Simulation summary

Hf2S2SeTe (Pm)
functional: LDA
theoretical band gap E_g: 0.0 eV

ordered Ta0.5Nb0.5C (100) (P4/nmm), 6.3 Å film
functional: HSE06
theoretical band gap E_g: 0.0 eV

Ag2Ca3Ge4 (010) (C2/m), 4.4 Å film
functional: HSE06
theoretical band gap E_g: 0.0 eV

AgPd4O8 (110) (C2/m), 5.2 Å film
functional: HSE06
theoretical band gap E_g: 0.0 eV

NiTaSi (10-10) (P-62m), 5.3 Å film
functional: HSE06
theoretical band gap E_g: 0.0 eV

AuRbC2 (110) (P4/mmm), 9.5 Å film
functional: HSE06
theoretical band gap E_g: 3.0 eV

ZnBeS2 (110) (I-42d), 7.2 Å film
functional: MS0
theoretical band gap E_g: 3.9 eV

Ga2O3 (Pbcn), (100) surface, 3.7 Å film
functional: HSE06
theoretical band gap E_g: 3.5 eV
measured: bulk Ga2O3 (β, C2/m): optical gap = 4.7 eV (single crystal, (100) face, UV transmission)

Ti2VSi6 (C222), (001) surface, 19.4 Å film
functional: HSE06
theoretical band gap E_g: 0.0 eV

GaSb (R-3m), (0001) surface, 14.2 Å film
functional: HSE12s
theoretical band gap E_g: 0.0 eV
measured: bulk GaSb (phase not stated): band gap = 0.7 eV (direct, Γ15v-Γ1c transition)

cesium bromide (11-20) (P63/mmc), 12.4 Å film
functional: HSE12
theoretical band gap E_g: 5.0 eV
measured: bulk CsBr (CsCl type, Pm-3m): band gap = 7.3 eV (mostly low-temperature values)

GaAl3BAs5 (Imm2)
functional: LDA
theoretical band gap E_g: 0.8 eV

GaLa3O (110) (C2/m), 12.4 Å film
functional: HISS
theoretical band gap E_g: 0.0 eV

BaHfP2 (R-3m), (11-20) surface, 7.8 Å film
functional: HSE06
theoretical band gap E_g: 0.9 eV

In4MgCa3 (110) (P4/mmm), 5.3 Å film
functional: HSEsol
theoretical band gap E_g: 0.0 eV

Sr2K2Ge2O7 (P-3)
functional: HSE06
theoretical band gap E_g: 4.5 eV

wurtzite-derived cadmium germanium nitride (010), 13.7 Å film
functional: HSE06
theoretical band gap E_g: 2.1 eV

Al6Fe5 (001) (Immm), 5.9 Å film
functional: HISS
theoretical band gap E_g: 0.0 eV

Ga2InP2Sb (010) (Cm), 4.1 Å film
functional: sX-LDA
theoretical band gap E_g: 2.0 eV

NiVGe (P21/m)
functional: TM
theoretical band gap E_g: 0.0 eV

PtTe, (101) film, about 14 Å thick, with S for the outermost Te
functional: HISS
theoretical band gap E_g: 1.2 eV

NiSnSb (R-3m), (0001) surface, 7.0 Å film
functional: r2SCAN+rVV10
theoretical band gap E_g: 0.0 eV

SnTiZr (10-10) (P-62m), 19.3 Å film
functional: MS1
theoretical band gap E_g: 0.0 eV

Zn2CoFeHf8 (I4/mmm)
functional: rVV10+SOC
theoretical band gap E_g: 0.0 eV

SnZnCa (Pnma)
functional: HSE06
theoretical band gap E_g: 0.0 eV

CuFeZr3 (100) (C2/m), 11.8 Å film
functional: HSE03
theoretical band gap E_g: 0.0 eV

NiNbTi (Ima2)
functional: HSE06
theoretical band gap E_g: 0.0 eV

SrPdP (P-6m2), (11-20) surface, 6.1 Å film
functional: HSE06
theoretical band gap E_g: 0.0 eV

Sr2RbCsSb2 (P4mm)
functional: HSE06
theoretical band gap E_g: 1.7 eV

Ni2PtCo (110) (P4mm), 5.5 Å film
functional: PBEsol
theoretical band gap E_g: 0.0 eV

CsCl-type TbMg
functional: PBEsol
theoretical band gap E_g: 0.0 eV

corundum-type In2O3 (R-3c)
functional: TM
theoretical band gap E_g: 1.3 eV
measured: optical gap = 3.7 eV (corundum (α))